DFT results

Within r²SCAN + SOC, Rb5 Te3 (space group #87) is found to have a r2SCAN-calculated gap including spin-orbit effects of 0.45 eV. Ca1 S3 Sr2 (space group #164) was studied in r²SCAN + SOC, where its r2SCAN-calculated gap including spin-orbit effects equals 2.80 eV. P2 Se6 Zr1 (space group #146) was studied in r²SCAN + SOC, where its r2SCAN-calculated gap including spin-orbit effects equals 1.73 eV. Cs1 I6 Mg1 Sc1 (space group #149) was studied in r²SCAN + SOC, where its r2SCAN-calculated gap including spin-orbit effects equals 2.41 eV. In1 O4 Ta1 (space group #12) was studied in r²SCAN + SOC, where its r2SCAN-calculated gap including spin-orbit effects equals 4.12 eV. Within r²SCAN + SOC, C4H14N12O2 (space group P21/c) is found to have a r2SCAN-calculated gap including spin-orbit effects of 2.96 eV. Within r²SCAN + SOC, NH4Mg(HSO4)(SO4)·2H2O (space group P-1) is found to have a r2SCAN-calculated gap including spin-orbit effects of 6.23 eV. Within r²SCAN + SOC, LuPSe4 (space group P-1) is found to have a r2SCAN-calculated gap including spin-orbit effects of 1.40 eV. KAgTiBr6 (space group P-31c) was studied in r²SCAN + SOC, where its r2SCAN-calculated gap including spin-orbit effects equals 1.09 eV. Within r²SCAN + SOC, C14H14O3 (space group #4) is found to have a r2SCAN-calculated gap including spin-orbit effects of 3.11 eV. Al1 Ba1 Bi1 S4 (space group #11) was studied in r²SCAN + SOC, where its r2SCAN-calculated gap including spin-orbit effects equals 1.87 eV. Br2 Cl2 Pt1 Tl2 (space group #25) was studied in r²SCAN + SOC, where its r2SCAN-calculated gap including spin-orbit effects equals 1.27 eV.